Computed values

amorphous InGaZnO4 (cooled at 3 K/ps), In atom (with a share of the trapped electrons; neighbours O at 2.11, 2.12, 2.22 and 2.41 Å; nearest metal In at 2.88 Å; 4.34 Å from the defect) at interstitial H (charge -1; as a hydroxyl; nearest metals Ga at 2.5 Å, Zn at 2.5 Å, In at 2.6 Å, In at 2.6 Å and Zn at 3.3 Å) by HSE06 on r²SCAN geometries (remark: such values missed their lab check, which had only other elements; a learned potential made the glass; it may ionize in a larger cell; metals trap two of the electrons, and in HSE06 such forms are almost never as stable as charge +1) => ¹¹⁵In quadrupolar coupling constant C_Q -285 MHz, electric field gradient asymmetry parameter 0.52
amorphous In2O3, In atom (bonded to 6 O; 3.67 Å from the defect) at interstitial H (charge -1; as a hydroxyl; nearest metals In at 2.2 Å, In at 2.4 Å, In at 2.5 Å, In at 3.0 Å and In at 3.4 Å) by r²SCAN (remark: such values missed their lab check, which had only other elements; a learned potential made the glass; it may ionize in a larger cell; metals trap two of the electrons, and in HSE06 such forms are almost never as stable as charge +1) => ¹¹⁵In quadrupolar coupling constant C_Q -187 MHz, electric field gradient asymmetry parameter 0.52